Simulation summary

r2SCAN + T-matrix and Boltzmann transport gives Ce on Al's site in wurtzite AlN [P63mc] (neutral, 1 unpaired electron, averaged over directions) (remark: this method missed its lab check; leaves out scattering by the defect's spin or reorientation) a threshold defect concentration (10% decrease in lattice thermal conductivity κ_lat, 300 K) of 1.5e+18 cm⁻³ and a threshold defect concentration (50% decrease in lattice thermal conductivity κ_lat, 300 K) of 3.5e+19 cm⁻³.